First-principles data

Crystal  Symmetry  Theory  Remark  Result  measured
tungsten germanide (W2Ge3)  C2/m  r2SCAN meta-GGA  -  density 11.41 g/cm³; mean distance to the nearest neighbour 2.550 Å; lattice constant a 13.14 Å; lattice constant b 3.210 Å; lattice constant c 9.572 Å; β of the conventional cell 122.4 °  -
Mn3Co5Pt2  P3m1  DFT (PBEsol)  doubtful  density 12.36 g/cm³; mean distance to the nearest neighbour 2.442 Å; lattice constant a 2.564 Å; lattice constant c 20.05 Å; mean distance from the Pt site to its 12 nearest neighbours 2.598 Å  -
hafnium carbide (Hf2C)  P-3m1  r2SCAN meta-GGA  -  density 12.40 g/cm³; mean distance to the nearest neighbour 2.274 Å; lattice constant a 3.280 Å; lattice constant c 5.302 Å; mean distance from the Hf site to its 3 nearest neighbours 2.274 Å  -
lutetium iridium chromium oxide (Lu2IrCrO8)  Cmmm  r2SCAN meta-GGA  -  density 8.284 g/cm³; mean distance to the nearest neighbour 1.944 Å; lattice constant a 6.652 Å; lattice constant b 6.838 Å; lattice constant c 6.365 Å; mean distance from the Lu site to its 6 nearest neighbours 2.185 Å  -
ordered Mg0.25Hg0.75S0.5Se0.5  R-3m  r2SCAN meta-GGA  -  density 8.157 g/cm³; mean distance to the nearest neighbour 2.764 Å; lattice constant a 3.917 Å; lattice constant c 38.99 Å; mean distance from the Hg site to its 6 nearest neighbours 2.827 Å  -
Ti3ZnIn2  P4/mmm  DFT (PBEsol)  -  density 7.046 g/cm³; mean distance to the nearest neighbour 2.823 Å; lattice constant a 2.924 Å; lattice constant c 12.10 Å; mean distance from the Ti site to its 12 nearest neighbours 2.901 Å  -
MoGe2  P6222  r2SCAN meta-GGA  -  density 8.875 g/cm³; mean distance to the nearest neighbour 2.647 Å; lattice constant a 4.808 Å; lattice constant c 6.764 Å; mean distance from the Mo site to its 10 nearest neighbours 2.725 Å  MoGe2 (β, MoSi2 type, I4/mmm): density 8.91 g/cm³ (X-ray)
Pt4RhCu5 intermetallic  C2/m  r2SCAN meta-GGA  -  density 14.87 g/cm³; mean distance to the nearest neighbour 2.612 Å; lattice constant a 13.58 Å; lattice constant b 3.810 Å; lattice constant c 5.294 Å; β of the conventional cell 101.6 °  -